Computed values

monoclinic Bi₂CoO₆Ru in C2/m, no. 12 by DFT-PBEsol => Co-site bond length averaged over the 6 nearest neighbours 1.928 Å
monoclinic Co₂CrMn₅Mo₄ in C2/m, no. 12 by DFT-r2SCAN => Co-site bond length averaged over the 6 nearest neighbours 2.378 Å
monoclinic CaCoS₆Sr₂ in P2₁/c, no. 14 by DFT-r2SCAN => Co-site bond length averaged over the 6 nearest neighbours 2.335 Å
Ca2CoZnO6 in C2/m by DFT-r2SCAN => Co-site bond length averaged over the 6 nearest neighbours 1.841 Å
monoclinic CoNa₂O₄Sc in P2/m, no. 10 by DFT-r2SCAN => Co-site bond length averaged over the 6 nearest neighbours 1.995 Å